Computed values

| Crystal | Case | Functional | Remark | Al-O distance at the transition state (a bond that the reaction breaks, shortest of 3) [Å] | Al-O distance at the transition state (a bond that the reaction breaks, longest of 3) [Å] | Br-Al distance at the transition state (a bond that the reaction breaks) [Å] |
|---|---|---|---|---|---|---|
| amorphous-phase Al2O3 with a clean, unfunctionalized surface | etch step (*Br)(*O)(*OH)2AlBr2 → the surface without it + AlBr3(g) (AlBr3 leaving; once the site has reacted with 3 HBr), at the Al that starts bonded to O at 1.86, O at 1.92, O at 1.96, Br at 2.42, Br at 2.60 and Br at 2.65 Å, whose 1.92 Å bond breaks, whose 1.86 Å bond breaks, whose 1.96 Å bond breaks, 1.11 nm² cell | r2SCAN+rVV10 | one patch of a glass that a learned potential made; the saddle covers only part of the step; the saddle may be that of another motion | 1.84 | 3.48 | 3.46 |